First-principles data

r2SCAN on r2SCAN+rVV10 geometries predicts that a surface O atom (bonded to Si, and to Sb of the adsorbate; 0.4 Å below the adsorbate-free surface's top heavy atom) beside the adsorbed product of the step O-SbCl2* + Se(SiMe3)2 → O-SbCl(Se(SiMe3))* + SiMe3Cl (earlier: SbCl3 binds at O-H and loses Cl as HCl) on α-cristobalite SiO2 (101) with silanol number αOH = 4.9 nm⁻² (single silanols) (surface coverage 0.61 nm⁻²) (remark: the product may have lower forms; less sure, as electrons probably drifted into a level that the hole pulls down) has a Bader atomic charge q(O) in the core-hole final state, hole charge counted of -0.86 e.
r2SCAN+rVV10//rev-vdW-DF2 predicts that the reaction CH3CH2OH* → CH3CHOH* + H* on Ru(0001) precovered with 1.3 hfac per nm² (1.59 nm² cell, hfac: hexafluoroacetylacetonate) (remark: the same calculation in rev-vdW-DF2 missed its lab check on clean surfaces' barriers; any barrier to entering the layer is left out) has an ETS − E(gas-phase reactant) of -0.66 eV.
transition-state theory with Eckart tunneling on PW6B95-D3(BJ)//ωB97X-D3(BJ) gives the gas-phase abstraction Ir(EtCp)(CO)2 + O → Ir(cyclo[C(CH2CH2)CHCHCHCH])(CO)2 + OH (remark: not checked against measurements) a log₁₀ of the rate coefficient in cm³ molecule⁻¹ s⁻¹ at 100 °C in the high-pressure limit of -9.8, a log₁₀ of the rate coefficient in cm³ molecule⁻¹ s⁻¹ at 200 °C in the high-pressure limit of -10.3, a log₁₀ of the rate coefficient in cm³ molecule⁻¹ s⁻¹ at 300 °C in the high-pressure limit of -10.7 and a log₁₀ of the rate coefficient in cm³ molecule⁻¹ s⁻¹ at 400 °C in the high-pressure limit of -10.9.
ωB97X-D3(BJ) predicts that MoCl4 + SiCl3 → MoCl3 + SiCl4 (abstraction, gas phase) has a length of the reacting Mo–Cl bond in the first reactant of 2.22 Å, a Mayer bond index for the Mo-Cl bond that reacts in the first reactant of 1.12 and a Hirshfeld stockholder charge of the first reactant's molybdenum atom of 0.61 e.
DFT-PBEsol gives the Cl interstitial at a ⟨100⟩ edge dislocation in Ta (space group Im-3m, No. 229) (b = ⟨100⟩, ξ ∥ ⟨011⟩, (011) glide plane, defect repeated periodically every 9.3 Å along the line) a Cl nearest-neighbour distance at the dislocation core of 2.54 Å, a q_Löwdin(Cl) at the dislocation core of 0.24 e, a distance from the dislocation core center to the most stable site of 1.2 Å and an excess Voronoi volume of its most stable site in the clean dislocation core of 8.2 %.
DFT-r2SCAN predicts that an unsupported Ø 0.63 nm nanowire with [100] axial orientation, made of Al3Os2 (space group I4/mmm, No. 139) (7-atom Al4Os3 repeat unit) has a N_broken/N_bulk for bonds no longer than 3.2 Å in the ideal cut of 41 % and a fraction of undercoordinated atoms in the ideal bulk-cut structure of 100 %.
r2SCAN + transition-state theory with a kT/h prefactor predicts that an O vacancy near the interface of SiO2 on 4H-SiC(11-20) (1.2 Å into the amorphous SiO2 from interface 1, total charge 0, reaction: Si-Si + H2 → Si-H + H-Si) (remark: one path at one site in one model; not checked against measurements) has a common logarithm of the forward rate coefficient in s⁻¹, with zero-point correction, at 125 °C of -7.2, a common logarithm of the forward rate coefficient in s⁻¹, with zero-point correction, at 400 °C of 1.3, a log10 of the reverse-reaction rate per second with zero-point vibrational energy correction, 125 °C of -13.7 and a log10 of the reverse-reaction rate per second with zero-point vibrational energy correction, 400 °C of -2.6.
DFT-HSE06 predicts that Ta on Hf's site next to interstitial H in monoclinic HfO2 (space group P21/c) (charge -1, spin 1/2, about C1 symmetry, nucleus: H with 1 Ta at 1.79 Å and 1 Hf at 2.18 Å, part of the defect, 1.79 Å from the atom with the most spin) has a ¹H principal hyperfine coupling constant (smallest in magnitude) of -9.25 MHz, a ¹H A-tensor principal component of second-largest magnitude of -30.8 MHz and a largest-magnitude principal value of the ¹H hyperfine tensor of -32.4 MHz.
optB88-vdW//rev-vdW-DF2 gives I-precovered (6.8 nm⁻²), Al-terminated θ-CuAl2(001) with adsorbed AlI3 (A = 1.46 nm²) (remark: the same calculation in rev-vdW-DF2 missed its lab check on clean surfaces; the surface itself rearranges; an adsorbed state may be short-lived; it binds differently on the clean surface) an E_ads − E_ads(clean surface), positive if weaker of 1.59 eV.
r2SCAN on HSE06 geometries predicts that the Hf–O complex (Hf_{Al}–O_{i}) in α-Al2O3 (+2 charge state, S = 1/2, symmetry close to C1) has a total spin population on the Al atoms of 0.00 electrons, a total spin population on the Hf atoms of 0.00 electrons and a total spin population on the O atoms of 1.00 electrons.
HISS gives interstitial O near the interface of amorphous ZrO2 on amorphous Al2O3 (5.3 Å into the amorphous ZrO2 from interface 1, bonded to 1 O + 2 Zr at charge +2, bonded to 3 Zr at charge -2, Fermi level at the VBM of amorphous ZrO2, against O2 molecules) (remark: one site in one model; the defect moves or rebonds away from this site; not checked against measurements) an E_form(q = +2) of -2.63 eV.
rev-vdW-DF2 gives an ordered monolayer of the aminosilane C15H36N2Si (O-H* + R-SiMe2(NMe2) → O-SiMe2R* + HNMe2, R = 11-aminoundecyl) on β-Si3N4(0001) surface with 6.0 OH/nm² and 6.0 NH/nm² (surface density 2 molecules per nm², 1 in each cell) (remark: this kind of calculation missed its lab check; such tilts were far too large) a θ_tilt of the chains (vs surface normal) of 67 °.
LAK on r2SCAN geometries gives an O atom (bonded to 3 In at 2.06 to 2.09 Å) (the higher in coupling of 2 such) in amorphous In-Ga oxide (In:Ga = 3:1) (defect-free, quenched sample 7) (remark: such values missed their lab check; a learned potential made the glass) an electric quadrupole coupling constant C_Q of the O-17 nucleus of 5.03 MHz.
DFT-r2SCAN gives an Fe atom dissolved interstitially in amorphous Al2O3 (total cell charge -1, mean over cells of the lowest-energy site) (remark: a learned potential made the glass) an atoms-in-molecules (AIM) charge on Fe of -0.45 e and a net spin magnetization of 3 Bohr magnetons.
r2SCAN+rVV10//rev-vdW-DF2 gives the reaction SiH3Cl* → SiH2Cl* + H* on Si-terminated MnP-type RhSi(011) (axes b < a < c) precovered with 4.4 PF3 per nm² (1.58 nm² cell) (remark: not checked against measurements; an adsorbed state may be short-lived) an energy change of the surface reaction, each species adsorbed on its own of -0.80 eV.
DFT-r2SCAN predicts that a Zn atom (with a share of the trapped electrons; neighbours O at 2.05, 2.05 and 2.08 Å; nearest metal Ga at 2.59 Å; 1.52 Å from the defect) at an O vacancy with one H 2.4 Å away (charge -1; as H on metal; the missing O was bonded to 1 Ga and 2 Zn; the metals nearest to the vacant site are Zn at 1.5 Å, Ga at 1.6 Å, Zn at 1.6 Å, Zn at 3.5 Å and Ga at 3.6 Å) in amorphous InGaZnO4 of low density (5.24 g/cm³) (remark: not checked against measurements; a learned potential made the glass; metals trap two of the electrons, and in HSE06 such forms are almost never as stable as charge +1; without the cell's charged background, about 0.2 eV higher per unit of positive charge; with the core hole its sign may differ) has an initial-state Zn 1s core-level shift (CLS) from the mean Zn binding energy in the defect-free film of 0.48 eV and an initial-state Zn 1s core-level binding energy shift relative to the same atom in the defect-free structure of 0.93 eV.
DFT-r2SCAN gives a Zn atom (bonded to 4 O; 2.81 Å from the defect) at an O vacancy (charge 0; the missing O was bonded to 3 Ga; nearest metals Ga at 1.6 Å, Ga at 1.7 Å, Ga at 2.1 Å, Zn at 2.8 Å and Ga at 3.0 Å) in amorphous Ga-Zn oxide (Ga:Zn = 5:1) (remark: such values missed their lab check; a learned potential made the glass) a ⁶⁷Zn C_Q of 17.3 MHz and a η (EFG) of 0.72.
PBEsol on HSE06 geometries gives the W–vacancy complex (W_{Hf}–V_{Hf}) in ordered Hf0.5Zr0.5O2 (space group Pc, No. 7) (polar orthorhombic phase, Hf and Zr in alternate (001) planes, charge -1, spin 1/2, about C1 symmetry, nucleus: Zr with 7 O at 2.01 to 2.28 Å, 2.15 Å from the atom with the most spin) (remark: this charge is never the stable one) a quadrupole interaction constant eQV_zz/h for zirconium-91 of -14.7 MHz and a ∫(ρ↑ − ρ↓) dV over the atom's Voronoi cell of -0.009 electrons.
DFT-r2SCAN predicts that substitutional palladium on an ruthenium site in a-Ru72B28 (mean of the per-site values) (remark: not checked against measurements; a learned potential made the glass; some hops differ from the host atom's; sites were chosen for an easy hop of the host's atom) has a binding energy to a neighboring Ru vacancy (positive = attractive) of 0.37 eV.
DFT-r2SCAN gives a Ga atom (bonded to 4 O; 3.84 Å from the defect) at an O vacancy (charge 0; the missing O was bonded to 2 Ga and 1 Zn; nearest metals Zn at 1.3 Å, Ga at 1.5 Å, Ga at 2.9 Å, Ga at 3.2 Å and Ga at 3.3 Å) in amorphous mixed oxide of indium, gallium and zinc in the atomic proportions 1:4:1 (remark: not checked against measurements; a learned potential made the glass; with the core hole its sign may differ) an initial-state Ga 1s core-level shift (CLS) from the mean Ga binding energy in the defect-free film of -0.05 eV and an initial-state Ga 1s core-level binding energy shift relative to the same atom in the defect-free structure of -0.40 eV.
DFT-PBEsol gives Mo substituting for Ni at the Σ11 (113)[1-10] symmetric tilt grain boundary in fluorite NiSi2 (one solute atom per 0.72 nm²) (remark: not checked against measurements; the cut leaves faces that lie above the crystal's plain ones) a Rice-Wang change in cleavage work per impurity atom (negative when embrittling), impurity at its minimum-energy site on either cleaved surface of 0.45 eV.
RPBE//r2SCAN+rVV10 predicts that the reaction O-H* + SnCl4 → O-SnCl3* + HCl (first ligand exchange) on hydroxylated β-Ga2O3(010), with 5.8 terminal OH and 5.8 bridging OH per nm² (1.37 nm² cell) (remark: r2SCAN+rVV10 missed its lab check on barriers) has an Ea from the adsorbed state of 1.30 eV, a transition-state energy relative to the separated reactants of 1.11 eV and a reverse activation energy from the adsorbed products of 0.17 eV.
ωB97M-V//r2SCAN+rVV10 gives CO2 on fluorinated wurtzite ZnO(10-10) with 11.9 F/nm² (molecular adsorbate, areal density 0.75 nm⁻²) (remark: not checked against measurements; the surface is metastable, as it has a lower form) a ΔE_ads (negative means binding) of -0.36 eV.
DFT-r2SCAN gives a Zn atom (bonded to 4 O; 3.57 Å from the defect) at interstitial H (charge -1; as H on metal; nearest metals Zn at 1.6 Å, Zn at 1.9 Å, Zn at 2.7 Å, Ga at 2.9 Å and Zn at 3.3 Å) in amorphous mixed oxide of indium, gallium and zinc in the atomic proportions 1:3:6 (remark: such values missed their lab check; a learned potential made the glass; usually not the lowest form at this charge; includes a lasting rearrangement of the glass) a ⁶⁷Zn C_Q of 34.3 MHz and a η (EFG) of 0.74.
DD-PBE0 gives F on O's site in amorphous In-Ga-Zn oxide (In:Ga:Zn = 2:1:2) (at an O site originally bonded to Zn at 1.88 Å, Ga at 2.07 Å, In at 2.16 Å, In at 2.34 Å) (remark: a learned potential made the glass; not checked against measurements; one site in one model) a Fermi level, counted upwards from the conduction band minimum, at which the ion takes two electrons and parts into a neutral O vacancy and a distant ion (charge +1) of 0.53 eV.
transition-state theory on r2SCAN+rVV10 predicts that the reaction Zn-O + H2 → Zn-H + H-O of one molecule with one Zn-O bond in Zn2SiO4 in non-crystalline form (one representative bond of length 1.87 Å between the attacked Zn (bound to 4 O) and the departing O (bound to 1 Si and 2 Zn, at 111° and 127° to the bond)) (remark: not checked against measurements; a learned potential made the glass; may be several orders of magnitude too high; the search is unsure in glasses with a metal; reducing the cations instead may be far more favourable; no tunnelling or back reaction) has a common logarithm of the rate constant in s⁻¹ at T = 25 °C, given a molecule neighboring the bond of -15.7 and a log10 of the rate in s⁻¹, normalized per bond, at the equilibrium gas loading for 1 bar and 25 °C of -21.0.
HISS gives a substitutional Au impurity paired with interstitial vanadium in c-Si (net magnetization 2 μB (q = +2), 1 μB (q = +1)) (remark: may be a broken-symmetry spin state) a ΔQ (+2/+1) of 1.34 amu^½ Å and a largest atomic displacement between the +2 and +1 charge states of 0.09 Å.
DFT-HSE06 predicts that V_O near the interfaces of a HfO2/SiO2 bilayer on Si(001) (a-HfO2, 1.8 Å from interface 3 = 2nd SiO2/HfO2 interface, 3×Hf coordination) (remark: one site in one model) has a total spin magnetic moment (q = +1) of 1 Bohr magnetons, a minimum Hf–Hf distance across the vacancy (q = +1) of 3.33 Å and a max. Hirshfeld spin per atom (Hf, q = +1) of 0.34 Bohr magnetons.
DFT-r2SCAN predicts that vacancy-mediated Zr diffusion in NTa2 (space group P-31m, No. 162) (substituting for Ta, as a complex with a vacant Ta site) (remark: not checked against measurements) has a solute–vacancy binding enthalpy at 0 K (positive when the pair is bound) of 0.04 eV.
DFT-r2SCAN predicts that a Ga atom (bonded to 4 O; 3.51 Å from the defect) at an O vacancy holding one H (charge +1; as H on metal; the missing O was bonded to 3 Ga; nearest metals Ga at 1.6 Å, Ga at 2.7 Å, Ga at 3.2 Å, Ga at 3.4 Å and Zn at 3.4 Å) in amorphous oxide of Ga and Zn in the atomic ratio 2:1 (remark: such values missed their lab check; a learned potential made the glass) has a ⁷¹Ga quadrupolar coupling constant C_Q of -23.6 MHz and a η (EFG) of 0.25.
DD-PBE0 gives H interstitial in an amorphous In-Sn mixed oxide (In:Sn = 9:1 by moles of metal) (site mean) (remark: a learned potential made the glass; not checked against measurements) an Em,min for one proton hop to another O, q = +1 of 0.60 eV.
DD-r2SCAN gives a Ga-on-P antisite (Ga_{P}) in zinc-blende GaP (charge-state-specific ground-state geometry) (remark: not checked against measurements) a V_rel (q = -2, EF = VBM) of 8.6 Å3, a trace of the relaxation volume tensor for q = -2, EF at the CBM of 14.3 Å3, a linear strain dependence of the formation energy under in-plane biaxial tension on (001), defect charge -2, Fermi level pinned at the valence band edge of -56 meV/% and a strain derivative of the defect formation energy under uniaxial tension along [110], charge state -2, Fermi level at the VBM of -27 meV/%.